DFT results

We ran r2SCAN+U on CuMn2V3(PO4)6 (P1) and found that its average net Bader charge per Cu atom is 1.40 e, its average net Bader charge per Mn atom is 1.64 e, its average net Bader charge per V atom is 2.32 e, its average net Bader charge per P atom is 3.90 e and its average net Bader charge per O atom is -1.46 e. When K$_{2}$Co(SeO$_{3}$)$_{2}$ (C2/m, #12) is calculated with r2SCAN+U shifted to the HSE06 gap, the refractive index n for 589 nm light polarised normal to (001) is 1.70, the n (λ = 589 nm, E at 6° to a) is 1.87 and the refractive index at 589 nm nearly normal to the ac plane is 1.88.